DFT results

With DD-r2SCANH with spin-orbit coupling, we obtain for Ga3AlO6 (space group R-3) a difference between the lowest direct and fundamental band gaps (E<sub>dir</sub> − E<sub>g</sub>) in DD-r2SCANH of 0.13 eV.

Calculations on a zinc metagermanate(100) slab (space group C2/m) with PBEsol yield a surface energy γ of 0.16 J m-2.

With PBEsol, Reuss's bound at 300 K, we obtain for Ti<sub>10</sub>SiSb<sub>5</sub> (space group I422) a B<sub>R</sub> (300 K, PBEsol) of 122.9 GPa.

With GW (G₀W₀@r2SCAN), we obtain for 9R-SiC (space group R3m) (start: r²SCAN) a calculated VBM–CBM gap of 3.56 eV. When SiC (2H, P63mc) is measured, the band gap is 3.3 eV.

With r²SCAN, we obtain for Y<sub>7</sub>Ir<sub>6</sub> (space group P4/mmm) a crystallographic density D<sub>x</sub> of 10.51 g/cc, a formation energy with respect to competing phases of 58 meV per atom, a cohesive energy E<sub>c</sub> of 6.31 eV/atom and a D(E<sub>F</sub>) of 0.38 per eV per atom.

With PBEsol, we obtain for Sn3Ta7O20 (space group C2/c) a crystallographic density D<sub>x</sub> of 8.27 g/cc, a formation energy with respect to competing phases of 59 meV per atom and a D(E<sub>F</sub>) of 0.25 per eV per atom.

Calculations on Ag<sub>4</sub>Si<sub>5</sub>O<sub>12</sub> (space group I-4) with r²SCAN yield a bulk modulus B of 28 GPa.

Calculations on TiFeOs2Al2 (space group Cmmm) with r²SCAN yield a ΔH<sub>f</sub> of -0.47 eV/atom.